Simulation summary

the orthorhombic AlB2N2P(100) surface (space group #44) (3.8 Å thick film) was studied in GGA-PBEsol (remark: doubtful), where its vacuum work function equals 5.31 eV.
The point defect B_Si (site 5 of 5) in monoclinic GeSi5 (space group #10) (dopant: B, 5%) was studied in GGA-PBE, where its calculated largest eigenvalue gap in the neighborhood of the Fermi level equals 0.412 eV and its calculated highest occupied to lowest unoccupied eigenvalue gap equals 0.000 eV.
Within GGA-PBEsol, an isolated sheet of ordered AlTa0.25Nb0.75Te4 is found to have a vacuum work function of 4.93 eV.
Within GGA-PBEsol, cubic ordered Ta0.25Nb0.75 (space group #225) is found to have a density of states within about 0.4 eV of the Fermi energy of 1.339 states/eV per atom, a highest phonon frequency at q = 0 for the cell used in the calculation of 211.9 cm⁻¹ and a mixing energy relative to Nb and Ta in the Im-3m structure of -1.479 meV/atom.
the orthorhombic In3AsSb2(010) surface (space group #44) (13.5 Å thick film) was studied in r²SCAN, where its IP equals 4.81 eV.
The (100) surface of RbMoRuAs2 (space group I-4m2) (5.8 Å film) was studied in GGA-PBEsol, where its density of states within about 0.2 eV of the Fermi energy equals 1.104 states/eV per atom.
Within GGA-PBEsol, the point defect N_O (site 1 of 2) in orthorhombic Mg2ZnO3 (space group #71) (sublattice concentration 1/15) is found to have a total magnetization of the cell of 0.999 Bohr magnetons and a largest on-site spin moment of 0.318 Bohr magnetons.
Within GGA-PBE, the orthorhombic TiNbO4(010) surface (space group #65) (3.4 Å thick film) is found to have a density of states within about 0.2 eV of the Fermi energy of 0.509 states/eV per atom.
Within PBEsol+D3, a neutral H interstitial in MgO (space group Fm-3m) (32-atom cell) is found to have a calculated largest eigenvalue gap in the neighborhood of the Fermi level of 2.268 eV and a calculated highest occupied to lowest unoccupied eigenvalue gap of 0.962 eV. Experiment gives undoped MgO (Fm-3m) a band gap of 7.6 eV.
Within GGA-PBE, the (101) surface of Ca3Cu2O4Cl2 (space group I4/mmm) (11.4 Å film) is found to have a vacuum work function of 5.11 eV.
Within r²SCAN, the monoclinic PtPdGeSi(001) surface (space group #11) (18.2 Å thick film) (remark: doubtful: it includes the strain energy of another functional's geometry) is found to have a surface energy γ of 1.08 J/m^2.
the tetragonal ordered SrZr0.5Ti0.5O3(100) surface (space group #87) (11.2 Å thick film) was studied in GGA-PBEsol, where its calculated minimum direct band gap equals 3.031 eV.
Within GGA-PBEsol, tetragonal NiCuAl2 (space group #123) is found to have a density of states within about 0.4 eV of the Fermi energy of 0.241 states/eV per atom.
Within r²SCAN, the point defect As_i (q = 0) in Nb2CAs MAX phase (supercell size: 32 atoms, reference: pure elements) is found to have a formation energy E_f of 6.57 eV.
Within GGA-PBE, the monoclinic Li2TaSbN4(010) surface (space group #12) (7.7 Å thick film) is found to have a surface energy γ of 1.64 J/m^2.
Within LDA, a film, in (0001) orientation, of GeO2 (approximately 10 Å thick, with Se on the outermost O sites) is found to have a conduction band minimum below the vacuum level of 5.54 eV.